Computed values

When an In atom (with a share of the trapped electrons; neighbours O at 2.11, 2.18, 2.18 and 2.46 Å; nearest metal In at 2.84 Å; 4.25 Å from the defect) at interstitial H (charge -1; as a hydroxyl; nearest metals Zn at 2.4 Å, Zn at 2.5 Å, In at 2.6 Å, Zn at 3.0 Å and Ga at 3.4 Å) in amorphous InGaZnO4 (a-InGaZnO4) is calculated with r²SCAN ΔSCF (remark: not checked against measurements; a learned potential made the glass; metals trap two of the electrons, and in HSE06 such forms are almost never as stable as charge +1; without the cell's charged background, about 0.2 eV higher per unit of positive charge), the In 3d core-level binding energy shift relative to the In average in the defect-free film is -0.44 eV.